First-principles data

Task: estimate the rev-vdW-DF2 result for an ordered monolayer of the carboxylic acid C7HF5O2 (R-COOH → RCOO* + H*, R = pentafluorophenyl, H* on a surface anion) on bare SnO2(110) in the rutile structure (1.86 molecules per nm², 2 per cell) (remark: this kind of calculation missed its lab check; sensitive to the slab's thickness; such tilts were far too large).
Answer: average tail tilt angle from the surface normal 32.5 deg